Calculated properties

Reacted acetylacetone (enol) (split into C5H7O2 (on Ti) and H (on O)) on bare rutile TiO2(110) (coverage 0.87 per nm²) was studied in r2SCAN on r2SCAN+rVV10 geometries (remark: other products may be lower), where its ΔE_vac (adsorbate-covered minus adsorbate-free surface) equals -1.35 eV.